4H-SiC(000-1) with single-bilayer steps and hydrogen passivation everywhere but the reaction site, reaction SiCl3CH3(g) → SiCl2CH3* + Cl* (dissociative adsorption; SiCl2CH3 goes to the C atom and Cl to the Si atom) at an atom of a step's edge and a top atom bonded to it (bare Si and bare C), 2.62 nm² surface cell
functional: rev-vdW-DF2//r2SCAN+rVV10
remark: not checked against measurements
ΔE_ads before reaction (negative if bound): -0.52 eV
ΔE_rxn from the separated reactants to the product: -3.08 eV

interstitial O in a stack of monoclinic HfO2(010) between Mo(110) electrodes with 5.6 more O per nm², at a depth of 3.3 Å into the electrode from interface 1, 9.4×10¹³ cm⁻²
functional: r2SCAN meta-GGA
remark: one site in one model; not checked against measurements
E^f at EF of the metal electrode, vs. O2 molecules: -0.85 eV

O in place of one Rh atom 0.8 Å below the Si-terminated MnP-type RhSi(011) surface, axes b < a < c, O relaxes off the site
functional: RPBE on rescaled rev-vdW-DF2 geometries
remark: the same calculation in rev-vdW-DF2 missed its lab check on pure metals
substitution energy of O for Rh (O referenced to gas-phase H2O minus H2, Rh to solid Rh): 2.01 eV
E_segr from a like site at 3.3 Å depth to this site (negative if exothermic): -0.93 eV

amorphous In-Ga-Zn-O (In:Ga:Zn = 2:2:1), O atom (bonded to 1 In, 1 Ga and 2 Zn; 3.80 Å from the defect) at interstitial H (charge -1; as a hydroxyl; nearest metals Zn at 2.5 Å, In at 2.7 Å, In at 2.8 Å, Ga at 2.9 Å and Zn at 2.9 Å)
functional: r2SCAN meta-GGA
remark: such values missed their lab check; a learned potential made the glass; it may ionize in a larger cell; metals trap two of the electrons, and in HSE06 such forms are almost never as stable as charge +1; includes a lasting rearrangement of the glass
C_Q (e²qQ/h) of ¹⁷O: -2.10 MHz
electric-field-gradient (EFG) asymmetry η: 0.52

non-crystalline SiBCN with 8 atom % H (represented by Si28B24N54C8H10), reaction B-N + H2 → B-H + H-N of one molecule with one B-N bond, at one 1.46 Å bond picked as typical, with the attacked B bonded to 2 N and 1 C, and the leaving N to 2 B and 1 Si at angles of 113° and 137° to the bond, with the molecule beside it, before it reacts
functional: r2SCAN+rVV10
remark: the glass is a bond-switching model
leaving-group distance d(B–N_lg) at the attacked B: 1.46 Å
d(B–H) between the attacked atom and the attacking atom from the molecule: 5.90 Å
distance d(H–H) between the molecule's attacking atom and the atom being transferred: 0.75 Å
separation between the departing nitrogen and the hydrogen being transferred: 6.47 Å

PtAl (P213), free-standing 1.22 nm thick (100) film, 10 atomic layers, both faces Al/Pt-terminated and cut 0.92 Å above the next Al/Pt layer, 300 K, current along the less conductive in-plane <100> axis
functional: PBEsol + non-self-consistent spin-orbit coupling on rescaled r2SCAN geometries
remark: not checked against measurements
ballistic conductance divided by width (Gb/W): 4.49 G₀/nm
ballistic conductance normalised to cross-sectional area: 0.286 ×10¹⁵ S/m²
ballistic conductance per unit area normalised by its bulk value: 1.45
ratio of electrical conductivity to that of the bulk for a common constant relaxation time: 1.40

bare cubic TaN(100), distorted, F atom (bonded to Ta of the surface; one of 2 alike) of reacted CF4 (split into CF2 (on Ta) and 2 × F (on Ta)), coverage 0.65 per nm²
functional: PBEsol ΔSCF on r2SCAN+rVV10 geometries
remark: not checked against measurements; the thin slab distorts; the surface is metastable, as it has a lower form; the slab is probably too thin, so it may be 0.4 eV off; other products may be lower
F 1s binding energy shift relative to F bonded to C in gas-phase CF4 (work function of the adsorbate-free surface added): -7.57 eV

gas-phase dissociative ionization e⁻ + WO2Et2 → W(O)Et2 + O⁺ + 2 e⁻
functional: ωB97M-V//ωB97X-D3(BJ)
remark: not checked against measurements; a ground state's spin is unsure
thermochemical threshold at 0 K: 21.33 eV

α-cristobalite SiO2(101) with 4.9 single silanols per nm², C atom (in C16H36MgN4; bonded to 3 H and C; C-C 1.50 Å; one of 2 alike) of reacted bis(N,N'-diisopropylacetamidinato)magnesium (turned into C16H36MgN4 (with H2 from the slab, on O)), coverage 0.61 per nm²
functional: r2SCAN+rVV10
remark: other products may be lower
shortest C-H bond distance: 1.08 Å
length of the longest carbon–hydrogen bond: 1.09 Å
vertical position with respect to the top non-H surface atom prior to adsorption: 3.4 Å

amorphous In-Ga-Zn oxide (In:Ga:Zn = 3:1:1), Zn atom (bonded to 5 O; to 4 O without the defect; 3.68 Å from the defect) at an O vacancy holding one H (charge -1; as H on metal; the missing O was bonded to 2 In and 1 Zn; nearest metals In at 1.6 Å, In at 2.1 Å, In at 2.2 Å, Zn at 2.6 Å and Zn at 3.1 Å)
functional: LAK on r2SCAN geometries
remark: such values missed their lab check; a learned potential made the glass; it may ionize in a larger cell; metals trap two of the electrons, and in HSE06 such forms are almost never as stable as charge +1
⁶⁷Zn NMR quadrupolar coupling parameter C_Q: -15.7 MHz

the gas-phase dissociative electron attachment e⁻ + CoH2 → CoH + H⁻
functional: PBE0-D3(BJ)//ωB97X-D3(BJ)
remark: not checked against measurements
thermochemical threshold at 0 K: 1.78 eV

interstitial N at the coincidence interface of C54 TiSi2(001) with Si-terminated 3C-SiC(111), solute coverage of one atom per 0.59 nm², surface unit cells matched 3:7, relative rotation 10.7°, 1.6% and 1% strain on SiC, a < b < c setting
functional: DFT (PBEsol)
remark: not checked against measurements; an idealized interface, with no sites tried inside the SiC
energy of the solute at its most stable segregation site minus that at an interstitial site in bulk TiSi2: -2.30 eV